Computed values

ωB97X-D3(BJ) predicts that gaseous Cd(OH) (name: hydroxocadmium) has a Cd-O distance of 2.041 Å.